DFT results

formula  theory  remark  static dielectric constant
a-SiO2-MgO-B2O3 (molar ratio 52.9:41.3:5.8)  r2SCAN  a learned potential made the glass  6.598
amorphous Si53Al47 oxynitride with 29% N  r2SCAN  a learned potential made the glass  7.339
a-Ge43Te33Se24  r2SCAN  a learned potential made the glass  21.124
a-ZrO2-BaO (molar ratio 54:46)  r2SCAN  a learned potential made the glass  18.035
a-Se54Sb46  r2SCAN  a learned potential made the glass  28.364
a-Hf0.58Si0.42O1.83N0.12  r2SCAN  a learned potential made the glass  11.440
amorphous Sb34Ge12Se54  r2SCAN  a learned potential made the glass  22.819
a-La2O3-SiO2-Ta2O5 (molar ratio 42.2:43.8:14.1)  r2SCAN  a learned potential made the glass  17.219
a-Si0.87Al0.13O0.34N1.07  r2SCAN  a learned potential made the glass  8.037
a-Si0.91Al0.09O0.22N1.16  r2SCAN  a learned potential made the glass  8.090
a-Al2O3-Y2O3-HfO2 (molar ratio 82.9:7.6:9.5)  r2SCAN  a learned potential made the glass  9.638
amorphous ZrO2-doped SiO2 (23 mol% ZrO2)  r2SCAN  a learned potential made the glass  5.910
a-Si0.62H0.38 (1.868 g/cm3)  r2SCAN  a learned potential made the glass  9.305
a-ZnO-Ga2O3-HfO2 (molar ratio 64.2:21.2:14.5)  r2SCAN  a learned potential made the glass  12.793
a-ZnO-Ga2O3-SnO2-In2O3 (molar ratio 57.8:13.3:21.7:7.2)  r2SCAN  a learned potential made the glass  13.446
a-In2O3-MgO (molar ratio 78.6:21.4)  r2SCAN  a learned potential made the glass  15.660
a-La0.52Al0.48O1.13N0.25  r2SCAN  a learned potential made the glass  18.100
a-SiO2-La2O3-SrO (molar ratio 75:13.6:11.4)  r2SCAN  a learned potential made the glass  8.933
a-Se66Te19Ge10Sb5  r2SCAN  a learned potential made the glass  14.089
amorphous Ge28S72  r2SCAN  a learned potential made the glass  5.773
amorphous Si60Mg40 oxide  r2SCAN  a learned potential made the glass  6.133
a-As30Ge30Te28Se12  r2SCAN  a learned potential made the glass  21.883
a-SiO2-Al2O3-B2O3 (molar ratio 73.4:22.8:3.8)  r2SCAN  a learned potential made the glass  4.700
a-Ta2O5-SiO2-HfO2 (molar ratio 43.9:48.9:7.2)  r2SCAN  a learned potential made the glass  12.167